DFT results

Formula  Symmetry  System  experiment  Functional  Result
orthorhombic AgInTe2  Pca2_1, #29  -  AgInTe2 (chalcopyrite, I-42d): refractive index = 3.4  DFT-PBEsol  589 nm reflectivity 35.52 %; refractive index at 589 nm 3.359; k (589 nm) 1.356; refractive index at 193 nm 1.266; k (193 nm) 1.989
CoAg2Cu3Sn6  P3m1  -  -  DFT-PBEsol  589 nm reflectivity 72.14 %; refractive index at 589 nm 2.432; k (589 nm) 4.810; refractive index at 193 nm 0.813; k (193 nm) 2.001
SnPbSeTe  P4/nmm  -0.75% biaxial strain in the (001) plane  -  rev-vdW-DF2  589 nm reflectivity 63.80 %; refractive index at 193 nm 1.285; k (193 nm) 1.709
monoclinic AlBPSb  Pm, #6  (001)-plane biaxial strain: -1%  -  DFT-PBEsol  589 nm reflectivity 38.26 %; refractive index at 589 nm 4.098; k (589 nm) 0.749; refractive index at 193 nm 1.212; k (193 nm) 2.746
trigonal Ti6Al2O  P-3m1, #164  at 9 GPa  -  DFT-r2SCAN  589 nm reflectivity 53.19 %; refractive index at 589 nm 3.232; k (589 nm) 3.115; refractive index at 193 nm 1.424; k (193 nm) 1.904
monoclinic HfTa2Pt2S10  C2/m, #12  -  -  MS1  589 nm reflectivity 33.94 %; refractive index at 589 nm 2.873; k (589 nm) 1.548; refractive index at 193 nm 2.142; k (193 nm) 1.457
cubic SrHfPb2O6  F-43m, #216  in the CaHfPb2O6 lattice  -  HSE06+BSE  589 nm reflectivity 16.71 %; refractive index at 589 nm 2.383
triclinic K2H4CoS2O10  P-1, #2  -  -  DFT-HSE06  589 nm reflectivity 4.558 %; refractive index at 589 nm 1.543; k (589 nm) 0.000; refractive index at 193 nm 1.617; k (193 nm) 0.009